1. Ca$_{4}$Zn (space group P$\bar{4}$2$_{1}$c): DFT-r2SCAN interstitial electron count per f.u. 0.31